r2SCAN+D3(BJ) run on HfNb2MoO6 (R3) finished: magnetic moment per atom = 0.2 Bohr magnetons per atom
rVV10 run on V2SSe2Te (P3m1) finished: magnetic moment per atom = 0.3 Bohr magnetons per atom
hybrid DFT (HSE06) run on Ag5 Ti1 (P4/mmm, tetragonal), on the lattice of HfAg5 finished: magnetic moment per atom = 0.2 Bohr magnetons per atom
SOGGA11-X run on FeNbO4 (F222) finished: magnetic moment per atom = 0.0 Bohr magnetons per atom
PBEsol+SOC run on Ce2 O6 Pd1 Zn1 (R-3, rhombohedral) finished: magnetic moment per atom = 0.2 Bohr magnetons per atom
DFT (PBEsol) run on Cs2RuBrCl5 (I4mm) finished: magnetic moment per atom = 0.2 Bohr magnetons per atom
LDA+U run on Mo1 O2 Pb1 (C2/m, monoclinic) finished: magnetic moment per atom = 0.0 Bohr magnetons per atom
HSEsol run on Ga2 Mn1 Ni3 (P-3m1, trigonal), +1.5% biaxial strain in the (0001) plane, other dimensions held finished: magnetic moment per atom = 1.0 Bohr magnetons per atom
AM05 run on B2 Co2 Mn1 Ni1 (Fmm2, orthorhombic), +0.75% shear strain between [001] and [100] finished: magnetic moment per atom = 0.8 Bohr magnetons per atom
DFT-LDA run on Cr1 Se1 Te1 (P3m1, trigonal) finished: magnetic moment per atom = 0.8 Bohr magnetons per atom
DFT (r2SCAN) run on Co3 Ga1 Mg2 (R-3m, rhombohedral), +2% biaxial strain in the (0001) plane finished: magnetic moment per atom = 0.7 Bohr magnetons per atom
r2SCAN+rVV10 run on BaCrF6 (R-3m), +1% biaxial strain in the (0001) plane finished: magnetic moment per atom = 0.2 Bohr magnetons per atom